Simulation summary

compound  space group  theory  result
W3Al  Pm-3n  r2SCAN  electronic density of states N(E_F) with SO coupling 0.39 per eV per atom; atomization energy per atom with SOC 6.66 eV atom⁻¹
Ac4Ni3FeO12  P-1  r2SCAN+U  electronic density of states N(E_F) with SO coupling 0.12 per eV per atom
BiNiPoO6  P-31c  r2SCAN+U  electronic density of states N(E_F) with SO coupling 0.05 per eV per atom
ZrNi5Sb  P4/mmm  r2SCAN  electronic density of states N(E_F) with SO coupling 0.49 per eV per atom
KBaHg4  Imm2  r2SCAN  electronic density of states N(E_F) with SO coupling 0.71 per eV per atom
Fe2Pt3Au  P4/mmm  r2SCAN  electronic density of states N(E_F) with SO coupling 0.67 per eV per atom
InHfTe2  R3m  r2SCAN+rVV10  electronic density of states N(E_F) with SO coupling 0.44 per eV per atom
Ba4GeBi  C2/c  r2SCAN  electronic density of states N(E_F) with SO coupling 0.46 per eV per atom
Tl4MnI7  P21/m  r2SCAN+U+rVV10  electronic density of states N(E_F) with SO coupling 0.25 per eV per atom
Au2Zn3Al  Cmcm  r2SCAN  electronic density of states N(E_F) with SO coupling 0.21 per eV per atom
Y2SbS  R-3m  r2SCAN+rVV10  electronic density of states N(E_F) with SO coupling 0.39 per eV per atom
Ta3Ru3Pt2  Pmmm  r2SCAN  electronic density of states N(E_F) with SO coupling 0.66 per eV per atom; atomization energy per atom with SOC 6.93 eV atom⁻¹
U2Ti3Si4  P21/c  r2SCAN  electronic density of states N(E_F) with SO coupling 0.94 per eV per atom
Ni4Au2Si7  C2/m  r2SCAN  electronic density of states N(E_F) with SO coupling 0.14 per eV per atom
AuBiSb2  C2/m  r2SCAN+rVV10  electronic density of states N(E_F) with SO coupling 0.32 per eV per atom
HfNbMn4  P-3m1  r2SCAN  electronic density of states N(E_F) with SO coupling 0.68 per eV per atom; atomization energy per atom with SOC 4.34 eV atom⁻¹